Relaxed structures from a DFT study of SiH(NMe2)3 adsorbed on amorphous HfO2 with 6.7 F per nm²

They can include metastable forms and reference structures, such as a clean host or a free molecule. Learned potentials proposed many of the starting structures, and made any amorphous part.

A slab (C6F8H25Hf28N3O55Si), relaxed in r2SCAN+rVV10 with the first 49 atoms held:
126
Lattice="11.0452 0 0 -0.3012 10.8186 0 0 0 34" pbc="T T F"
H 3.936 6.808 5
O 4.146 7.473 5.655
H 0.503 1.544 6.021
H 2.618 3.776 6.006
O 1.034 0.885 6.479
O 1.971 3.436 6.627
H 6.892 8.544 6.691
O 1.544 9.102 6.869
O 9.528 8.735 7.066
Hf 3.057 7.979 7.209
H 4.377 10.627 7.22
O 2.018 6.307 7.3
O 4.565 9.685 7.311
O 6.901 8.257 7.61
Hf -0.088 9.996 7.559
O 10.165 4.413 7.75
Hf 2.333 1.742 7.914
O 4.261 1.958 7.916
Hf 1.026 4.792 7.981
H 6.879 6.044 7.958
O 9.872 0.572 8.287
O 6.962 5.309 8.578
O 7.571 2.533 8.751
Hf 8.725 8.243 8.782
O 1.72 0.124 8.932
Hf 5.617 9.168 9.042
O 1.548 3.061 9.13
Hf 8.717 4.309 9.109
O 3.958 7.954 9.117
Hf 5.618 2.347 9.356
O 9.403 6.454 9.389
O 10.53 9.066 9.431
O 5.564 0.263 9.567
Hf 8.797 1.012 9.78
O 7.66 9.826 9.836
O 0.983 5.385 9.872
O 5.046 4.194 9.951
O 6.887 7.56 9.973
O 9.74 2.813 10.215
Hf 6.206 5.764 10.69
O 1.466 8.172 10.661
Hf 0.733 10.249 10.7
Hf -0.152 6.857 10.828
Hf 0.517 3.438 10.92
O 7.726 4.499 10.956
O 4.279 2.079 11.061
O 6.846 1.814 11.203
Hf 3.387 7.977 11.179
O 5.192 9.052 11.168
O 9.959 0.182 11.25
O 0.987 1.5 11.352
O 4.186 6.148 11.371
O 10.295 5.042 11.608
O 2.776 10.187 11.569
Hf 5.174 0.316 11.657
Hf 7.381 8.728 11.749
Hf 4.037 3.945 11.828
O 9.406 8.121 11.813
O 2.049 4.094 12.194
O 6.878 6.844 12.383
Hf 7.385 3.179 12.61
O 6.694 10.462 12.552
O 5.781 4.397 12.663
O 0.419 9.897 12.721
O 0.404 6.851 12.926
Hf 10.737 1.069 12.977
O -0.045 3.147 13.249
O 2.959 8.105 13.239
O 8.805 1.784 13.304
O 4.401 0.198 13.531
O 3.801 2.763 13.581
Hf 10.305 5.12 13.592
Hf 2.231 10.121 13.722
O 8.316 4.729 13.764
Hf 10.128 8.609 13.754
O 7.889 8.661 13.935
O 1.512 1.195 14.042
O 6.453 1.922 14.107
Hf 1.929 3.292 14.133
Hf 7.839 0.255 14.249
Hf 7.514 6.613 14.232
O 9.545 10.511 14.317
O 3.286 5.228 14.379
Hf 1.878 6.871 14.399
O 9.502 6.812 14.625
F 5.477 7.155 14.682
O 0.84 5.02 14.859
O 0.922 8.611 14.874
Hf 4.663 1.593 14.989
F 5.902 10.619 15.482
F 2.98 10.773 15.595
F 5.203 3.663 15.656
Hf 4.628 5.598 15.73
H 9.212 2.895 15.803
F 2.874 2.637 15.91
F 6.785 5.649 15.941
F 3.175 7.142 16.041
H 7.476 3.065 16.053
H 10.385 0.959 16.425
N 8.274 1.136 16.491
C 8.381 2.618 16.456
H 5.719 8.814 16.508
C 9.557 0.619 17.047
H 7.25 8.033 16.961
H 9.263 10.348 17.047
C 6.37 8.578 17.342
N 5.349 1.322 17.384
H 8.58 3.018 17.458
H 4.075 10.235 17.518
Si 6.987 0.6 17.639
F 4.302 5.419 17.609
H 3.371 0.809 17.931
H 6.003 3.301 17.861
C 4.37 0.38 18.017
H 4.266 3.032 17.993
H 5.846 7.895 18.022
H 9.711 0.98 18.071
N 6.784 9.769 18.059
C 5.244 2.587 18.166
H 7.432 1.277 18.888
H 8.417 8.819 19.012
H 4.61 0.244 19.077
H 5.359 2.386 19.235
C 7.521 9.401 19.264
H 7.833 10.282 19.822
H 6.896 8.782 19.918

A slab (C6F8H25Hf28N3O55Si), relaxed in r2SCAN+rVV10 with the first 49 atoms held:
126
Lattice="11.0452 0 0 -0.3012 10.8186 0 0 0 34" pbc="T T F"
H 3.936 6.808 5
O 4.146 7.473 5.655
H 0.503 1.544 6.021
H 2.618 3.776 6.006
O 1.034 0.885 6.479
O 1.971 3.436 6.627
H 6.892 8.544 6.691
O 1.544 9.102 6.869
O 9.528 8.735 7.066
Hf 3.057 7.979 7.209
H 4.377 10.627 7.22
O 2.018 6.307 7.3
O 4.565 9.685 7.311
O 6.901 8.257 7.61
Hf -0.088 9.996 7.559
O 10.165 4.413 7.75
Hf 2.333 1.742 7.914
O 4.261 1.958 7.916
Hf 1.026 4.792 7.981
H 6.879 6.044 7.958
O 9.872 0.572 8.287
O 6.962 5.309 8.578
O 7.571 2.533 8.751
Hf 8.725 8.243 8.782
O 1.72 0.124 8.932
Hf 5.617 9.168 9.042
O 1.548 3.061 9.13
Hf 8.717 4.309 9.109
O 3.958 7.954 9.117
Hf 5.618 2.347 9.356
O 9.403 6.454 9.389
O 10.53 9.066 9.431
O 5.564 0.263 9.567
Hf 8.797 1.012 9.78
O 7.66 9.826 9.836
O 0.983 5.385 9.872
O 5.046 4.194 9.951
O 6.887 7.56 9.973
O 9.74 2.813 10.215
Hf 6.206 5.764 10.69
O 1.466 8.172 10.661
Hf 0.733 10.249 10.7
Hf -0.152 6.857 10.828
Hf 0.517 3.438 10.92
O 7.726 4.499 10.956
O 4.279 2.079 11.061
O 6.846 1.814 11.203
Hf 3.387 7.977 11.179
O 5.192 9.052 11.168
O 9.957 0.182 11.251
O 0.985 1.5 11.353
O 4.186 6.148 11.372
O 10.295 5.042 11.609
O 2.776 10.187 11.566
Hf 5.17 0.315 11.655
Hf 7.382 8.727 11.749
Hf 4.038 3.945 11.829
O 9.407 8.122 11.812
O 2.05 4.093 12.196
O 6.88 6.842 12.38
Hf 7.388 3.179 12.608
O 6.692 10.461 12.553
O 5.783 4.398 12.662
O 0.419 9.899 12.722
O 0.407 6.851 12.926
Hf 10.734 1.069 12.979
O -0.045 3.147 13.25
O 2.959 8.109 13.239
O 8.803 1.783 13.307
O 4.393 0.212 13.525
O 3.805 2.768 13.584
Hf 10.309 5.12 13.593
Hf 2.232 10.125 13.724
O 8.319 4.725 13.768
Hf 10.129 8.611 13.753
O 7.889 8.657 13.929
O 1.51 1.197 14.044
O 6.459 1.928 14.115
Hf 1.932 3.291 14.134
Hf 7.518 6.607 14.229
Hf 7.826 0.256 14.25
O 9.538 10.511 14.318
O 3.29 5.237 14.383
Hf 1.88 6.874 14.4
O 9.504 6.812 14.623
F 5.486 7.165 14.682
O 0.843 5.019 14.859
O 0.92 8.613 14.874
Hf 4.67 1.594 14.994
F 5.872 10.612 15.458
F 2.98 10.778 15.596
F 5.213 3.68 15.652
Hf 4.633 5.614 15.732
H 9.208 2.824 15.786
F 2.883 2.638 15.912
F 6.796 5.678 15.957
F 3.176 7.153 16.042
H 7.486 3.02 16.095
H 7.02 8.848 16.273
H 10.384 0.898 16.447
N 8.277 1.083 16.534
C 8.399 2.567 16.474
C 9.563 0.559 17.078
H 9.261 10.29 17.08
H 5.713 8.189 17.256
C 6.724 8.624 17.295
N 5.358 1.357 17.392
H 8.637 2.979 17.462
H 4.12 10.253 17.522
F 4.303 5.438 17.611
Si 6.99 0.629 17.7
H 7.401 7.862 17.699
H 3.374 0.808 17.891
H 5.982 3.344 17.87
C 4.378 0.404 18.009
H 4.246 3.058 17.976
H 9.726 0.917 18.102
N 6.763 9.804 18.135
C 5.225 2.623 18.166
H 7.404 1.33 18.945
H 4.585 0.289 19.08
H 5.325 2.43 19.238
C 6.558 9.448 19.534
H 5.588 8.956 19.683
H 7.339 8.755 19.865
H 6.597 10.331 20.171

A slab (C6F8H25Hf28N3O55Si), relaxed in r2SCAN+rVV10 with the first 49 atoms held:
126
Lattice="11.0452 0 0 -0.3012 10.8186 0 0 0 34" pbc="T T F"
H 3.936 6.808 5
O 4.146 7.473 5.655
H 0.503 1.544 6.021
H 2.618 3.776 6.006
O 1.034 0.885 6.479
O 1.971 3.436 6.627
H 6.892 8.544 6.691
O 1.544 9.102 6.869
O 9.528 8.735 7.066
Hf 3.057 7.979 7.209
H 4.377 10.627 7.22
O 2.018 6.307 7.3
O 4.565 9.685 7.311
O 6.901 8.257 7.61
Hf -0.088 9.996 7.559
O 10.165 4.413 7.75
Hf 2.333 1.742 7.914
O 4.261 1.958 7.916
Hf 1.026 4.792 7.981
H 6.879 6.044 7.958
O 9.872 0.572 8.287
O 6.962 5.309 8.578
O 7.571 2.533 8.751
Hf 8.725 8.243 8.782
O 1.72 0.124 8.932
Hf 5.617 9.168 9.042
O 1.548 3.061 9.13
Hf 8.717 4.309 9.109
O 3.958 7.954 9.117
Hf 5.618 2.347 9.356
O 9.403 6.454 9.389
O 10.53 9.066 9.431
O 5.564 0.263 9.567
Hf 8.797 1.012 9.78
O 7.66 9.826 9.836
O 0.983 5.385 9.872
O 5.046 4.194 9.951
O 6.887 7.56 9.973
O 9.74 2.813 10.215
Hf 6.206 5.764 10.69
O 1.466 8.172 10.661
Hf 0.733 10.249 10.7
Hf -0.152 6.857 10.828
Hf 0.517 3.438 10.92
O 7.726 4.499 10.956
O 4.279 2.079 11.061
O 6.846 1.814 11.203
Hf 3.387 7.977 11.179
O 5.192 9.052 11.168
O 9.956 0.183 11.255
O 0.983 1.502 11.358
O 4.183 6.146 11.367
Hf 5.183 0.316 11.647
O 10.297 5.042 11.612
O 2.764 10.174 11.565
Hf 4.035 3.953 11.816
O 9.406 8.12 11.818
Hf 7.382 8.727 11.755
O 2.047 4.099 12.197
O 6.869 6.844 12.384
Hf 7.389 3.18 12.608
O 6.694 10.462 12.559
O 5.778 4.398 12.654
O 0.415 9.896 12.728
O 0.406 6.852 12.934
Hf 10.731 1.064 12.986
O 2.966 8.099 13.243
O 8.801 1.779 13.306
O -0.045 3.145 13.26
O 4.364 0.216 13.495
O 3.804 2.771 13.563
Hf 10.304 5.125 13.597
Hf 2.22 10.118 13.738
O 8.313 4.73 13.763
Hf 10.124 8.606 13.762
O 7.884 8.651 13.934
O 1.518 1.188 14.047
O 6.446 1.943 14.086
Hf 1.924 3.302 14.136
Hf 7.502 6.606 14.235
Hf 7.817 0.262 14.266
O 9.534 10.508 14.334
O 3.292 5.204 14.407
Hf 1.892 6.867 14.408
O 9.495 6.81 14.63
F 5.468 7.127 14.706
Hf 4.638 1.597 14.931
O 0.84 5.021 14.86
O 0.933 8.611 14.878
F 5.827 10.643 15.387
F 3.042 10.803 15.632
H 9.293 2.765 15.69
F 5.201 3.618 15.754
Hf 4.631 5.564 15.775
F 2.883 2.627 15.887
H 7.587 3.071 16.031
F 6.791 5.647 15.959
F 3.17 7.106 16.069
C 8.488 2.592 16.408
H 10.382 0.803 16.517
N 8.288 1.121 16.562
H 7.618 9.176 16.592
H 5.996 8.515 16.793
H 5.718 1.542 17.001
C 9.538 0.589 17.173
C 6.86 8.921 17.334
H 9.182 10.33 17.31
H 8.767 3.045 17.366
Si 6.893 0.883 17.68
F 4.316 5.383 17.652
H 7.275 8.137 17.979
H 9.722 1.061 18.145
N 6.485 10.069 18.136
H 5.823 3.398 18.303
H 4.618 9.249 18.707
N 6.991 1.829 19.089
C 6.41 3.157 19.189
C 5.512 9.696 19.158
H 7.185 3.927 19.299
H 5.209 10.571 19.734
H 5.948 8.963 19.846
H 5.746 3.225 20.058
H 8.128 0.428 20.159
C 7.74 1.441 20.269
H 8.586 2.119 20.448
H 7.101 1.469 21.16
